Calculated properties

At the PBEsol level, the (11-20) surface of PtAu3 (P-6m2) (4.2 Å film) shows a surface energy γ of 1.5 J/m².
According to HSE06, the (101) surface of Cu2ZnCl4 (I-42m) (9.5 Å film) has a surface energy γ of 0.1 J/m².
According to MS0, the (11-20) facet of rhombohedral CaINSr (R-3m) (9.6 Å film) (remark: doubtful: it includes the strain energy of another functional's geometry) has a surface energy γ of 0.6 J/m².
According to HSE06, the (110) facet of cubic Mg-La-Al compound MgLa2Al (Fm-3m) (5.4 Å film) (remark: doubtful: it includes the strain energy of another functional's geometry) has a surface energy γ of 0.9 J/m².
At the MACE-MPA-0 (machine-learned potential) level, the (10-10) facet of hexagonal Lu-Pd-Al compound LuPdAl (P-62m) (18.6 Å film) shows a surface energy γ of 1.3 J/m².
At the r²SCAN level, the (110) facet of tetragonal Rh-Ni-Al compound RhNi3Al4 (P4/mmm) (10.2 Å film) shows a surface energy γ of 1.8 J/m².
At the r²SCAN level, the (100) facet of triclinic gold germanide (Au3Ge2) (P-1) (14.7 Å film) shows a surface energy γ of 0.6 J/m².
At the PBEsol level, the (11-20) facet of trigonal radium cadmium arsenide (RaCd2As2) (P-3m1) (4.5 Å film) shows a surface energy γ of 0.5 J/m².
According to r²SCAN, the (100) facet of tetragonal Au-Ag-Cu compound Au5Ag2Cu (I4/mmm) (4.0 Å film) has a surface energy γ of 1.1 J/m².
According to MACE-MPA-0 (machine-learned potential), the (010) facet of monoclinic Ta-Nb-Co compound TaNbCo2 (P2_1/m) (5.9 Å film) has a surface energy γ of 2.2 J/m².
At the r²SCAN level, the (010) facet of monoclinic magnesium cadmium telluride (MgCdTe2) (C2/m) (6.3 Å film) shows a surface energy γ of 0.6 J/m².
At the r²SCAN level, the (100) facet of tetragonal Ta-Nb-W compound Ta2NbW5 (I4/mmm) (4.5 Å film) shows a surface energy γ of 3.2 J/m².
At the r²SCAN level, the (11-20) surface of TaAs (P63/mmc) (10.0 Å film) shows a surface energy γ of 1.7 J/m².
According to MACE-MPA-0 (machine-learned potential), the (100) facet of tetragonal sodium mercury selenide (Na2HgSe2) (I4/mmm) (10.6 Å film) has a surface energy γ of 0.3 J/m².
According to HSE12s, the (100) facet of tetragonal AcBrO (P4/nmm) (10.7 Å film) (remark: doubtful: it includes the strain energy of another functional's geometry) has a surface energy γ of 0.7 J/m².
At the r²SCAN level, the (100) surface of RbNaS (P4/nmm) (7.0 Å film) shows a surface energy γ of 0.4 J/m².
At the r2SCAN+SOC level, the (001) facet of cubic Mo-Pd compound MoPd12 (Im-3) (11.0 Å film) (remark: doubtful: it includes the strain energy of another functional's geometry) shows a surface energy γ of 1.8 J/m².
According to r2SCAN+rVV10, the (110) facet of cubic cesium chromium fluoride (Cs2CrF6) (Fm-3m) (12.6 Å film) (remark: doubtful: it includes the strain energy of another functional's geometry) has a surface energy γ of 0.1 J/m².
According to PBEsol, the (110) facet of tetragonal Sc-Hf-Au compound ScHfAu4 (P4/mmm) (7.5 Å film) has a surface energy γ of 1.4 J/m².
At the PBEsol level, the (10-10) surface of Pt2Pd7 (P-62m) (6.6 Å film) shows a surface energy γ of 1.8 J/m².
According to rev-vdW-DF2, the (110) facet of cubic Au-Cu compound AuCu (Pm-3m) (8.6 Å film) (remark: doubtful: it includes the strain energy of another functional's geometry) has a surface energy γ of 1.3 J/m².
According to HISS, the (10-10) facet of hexagonal titanium copper germanide (Ti3Cu4Ge2) (P-62m) (21.2 Å film) (remark: doubtful: it includes the strain energy of another functional's geometry) has a surface energy γ of 2.1 J/m².
According to PBEsol, the (010) facet of monoclinic indium aluminum phosphide (InAl3P4) (Cm) (3.9 Å film) has a surface energy γ of 0.7 J/m².
At the HSEsol level, the (0001) facet of rhombohedral Zn-Al compound Zn4Al (R-3m) (10.9 Å film) (remark: doubtful: it includes the strain energy of another functional's geometry) shows a surface energy γ of 0.7 J/m².